crystal, case, functional, remark, enthalpy change from the free reactants at 298 K [kJ mol⁻¹]
product complex of the gas-phase protolysis Mo((CH3)3CN)2(N(CH3)2)2 + HCOOH → Mo((CH3)3CN)2(N(CH3)2)(HCOO) + HN(CH3)2, singlet state, PBE0-D3(BJ)//ωB97X-D3(BJ), not checked against measurements, -93.9
prereaction complex for gas-phase formation of Ir(SiH3)2Cl3 from IrCl3 and Si2H6 by oxidative addition (OA), in the S = 1 spin state, PW6B95-D3(BJ)//ωB97X-D3(BJ), not checked against measurements; strong spin-orbit coupling is left out, -128.6